Computed values

With PBEsol on HSE06 geometries, we obtain for Ca on Zr's site next to F on O's site in monoclinic ZrO2 in P21/c (charge 0, spin 1/2, on the O site with 3 Zr at a mean 2.09 Å, about C1 symmetry, nucleus: Ca with 1 F at 2.23 Å and 6 O at 2.26 to 2.40 Å, part of the defect, 2.36 Å from the atom with the most spin) (remark: this charge is never the stable one; the isotropic part lacks core polarization) an isotropic hyperfine coupling constant a_iso of ⁴³Ca of -8.23 MHz and an anisotropic ⁴³Ca hyperfine constant b (A∥ = a + 2b) of -2.49 MHz.

With BEEF-vdW on rev-vdW-DF2 geometries, we obtain for an ordered monolayer of the alcohol C8H18O (R-OH → RO* + H*, R = octyl, H* on a surface anion) on bare AlN(10-10) (4.32 molecules per nm², 2 per cell) (remark: not checked against measurements) an average reaction energy per adsorbate (uncoated surface and gas as reference, negative = favourable) of -3.38 eV.

With LAK on r2SCAN geometries, we obtain for an O atom (bonded to 2 In and 2 Zn; 2.86 Å from the defect) at an O vacancy with one H 3.6 Å away (charge -1; as H on metal; the missing O was bonded to 2 In and 1 Zn; the metals nearest to the vacant site are In at 1.6 Å, In at 2.1 Å, In at 2.2 Å, Zn at 2.6 Å and Zn at 3.1 Å) in amorphous In-Ga-Zn oxide (In:Ga:Zn = 3:1:1) (remark: such values missed their lab check; a learned potential made the glass; it may ionize in a larger cell; metals trap two of the electrons, and in HSE06 such forms are almost never as stable as charge +1) a ¹⁷O quadrupole coupling constant (C_Q) of -2.31 MHz.

With optB88-vdW//rev-vdW-DF2, we obtain for CH3N(CH)CH2CH2N(CH3)CH3 on the Al-terminated (10-11) surface of Ni2Al3 (remark: the same calculation in rev-vdW-DF2 missed its lab check) a ΔE_f (vs. CH4(g), NH3(g), H2(g)) of 4.36 eV.